Within r2SCAN meta-GGA, interstitial Cu in zinc-blende GaSb (F-43m) (charge +1) is found to have an on-site force constant of Cu (softest direction) of 0.9 eV/Å², an on-site force constant of Cu (intermediate direction) of 4.3 eV/Å² and an on-site force constant of Cu (stiffest direction) of 4.3 eV/Å².